DFT results

Q: What does r²SCAN+rVV10 give for Zn3AsTe2 [Cmc21]?
A: The D_calc is 5.66 g/cm³, the ΔE vs. competing phases is 105 meV/atom, the cohesive energy (E_coh) is 2.50 eV atom⁻¹ and the electronic density of states at the Fermi level N(EF) is 0.42 per eV per atom.

Task: estimate the r²SCAN+rVV10 result for CrSn2O4(PO4)2 [P21/c].
Answer: D_calc 4.04 g/cm³, ΔE vs. competing phases -1 meV/atom and cohesive energy (E_coh) 5.14 eV atom⁻¹

Q: What does r2SCAN give for Hf3FeSi3 [Cmcm]?
A: The D_calc is 9.99 g/cm³, the ΔE vs. competing phases is 2 meV/atom, the cohesive energy (E_coh) is 6.18 eV atom⁻¹ and the electronic density of states at the Fermi level N(EF) is 0.37 per eV per atom.

Task: estimate the r2SCAN result for CeGe7O16 [P1].
Answer: D_calc 3.96 g/cm³, ΔE vs. competing phases 131 meV/atom and cohesive energy (E_coh) 5.12 eV atom⁻¹